| compound | space group | case | method | workfunction [eV] |
|---|---|---|---|---|
| lanthanum cobalt boride (LaCo$_{4}$B) | P6/mmm, hexagonal | (10$\bar{1}$0) slab, half a layer of La$_{2}$Co$_{2}$ termination above CoB | r²SCAN | 2.63 |
| calcium bismuth chromium oxide (CaBiCr$_{2}$O$_{8}$) | I$\bar{4}$m2, tetragonal | (1 0 1) slab, Bi termination above 2 O | r²SCAN | 3.90 |
| lanthanum nickel oxide (LaNiO$_{3}$) | Pnma, orthorhombic | (0 0 1) slab, 2 O termination above O | r²SCAN | 5.66 |
| RuNb3S6 | P6322 | (10-11) surface, ending in S over Nb, S, S, Nb, S and Ru | r²SCAN | 4.62 |
| scandium rhodium telluride (Sc$_{6}$RhTe$_{2}$) | P$\bar{6}$2m, hexagonal | (11$\bar{2}$0) slab, Sc termination above 2 Sc and RhTe$_{2}$ | r²SCAN | 3.29 |
| zirconium titanium nitride (ZrTi$_{4}$N) | C2/c, monoclinic | (0 0 1) slab, half a layer of Zr termination above Ti | r²SCAN | 3.14 |
| SrCa3Mg8 | R3m | (01-12) surface, ending in SrCa over 2 Mg | r²SCAN | 2.91 |
| CeCo2Ge2 | No. 139 | (101) surface, outermost layer Ce, subsurface Co | r²SCAN | 2.32 |
| palladium cadmium phosphide (Pd$_{5}$CdP) | P4/mmm, tetragonal | (1 0 1) slab, Pd termination above Pd and Pd | r²SCAN | 4.47 |
| europium aluminum arsenide (Eu$_{3}$Al$_{2}$As$_{4}$) | C2/c, monoclinic | (0 0 1) slab, Al termination above As | r2SCAN+rVV10 | 4.17 |
| CaCu5-type Ni$_{5}$Yb(10$\bar{1}$1) slab | - | half a layer of Ni termination above Ni and YbNi$_{2}$ | r²SCAN | 4.19 |
| tantalum oxide (TaO$_{2}$) | Pbca, orthorhombic | (0 1 0) slab, O termination above Ta | r²SCAN | 4.34 |
| barium scandium oxide (Ba$_{4}$Sc$_{3}$O$_{10}$) | I4/mmm, tetragonal | (1 0 1) slab, O termination above Ba and O | r²SCAN | 5.02 |
| Hf$_{6}$C$_{5}$O(1 0 $\bar{1}$) slab | C2/m, monoclinic | Hf$_{6}$C$_{5}$O termination above Hf$_{6}$C$_{5}$O | r²SCAN | 3.08 |
| L12 Rh$_{3}$Ti(1 1 0) slab | - | TiRh termination above 2 Rh | r²SCAN | 4.16 |
| calcium gold silicide (CaAu$_{4}$Si$_{2}$) | Cmmm, orthorhombic | (0 0 1) slab, CaAu$_{2}$ termination above Au$_{2}$Si$_{2}$ | r²SCAN | 3.98 |